formula & space group & system & functional & ⟨d(Si–O)⟩ over 2 O neighbors of the defect Si [angstrom] \\
\hline
monoclinic hafnium oxide & P2_1/c & Hf-site Si adjacent to a Hf vacancy (Si_Hf–V_Hf), C1 geometry, q = -4 & RPBE at r2SCAN's lattice & 1.589 \\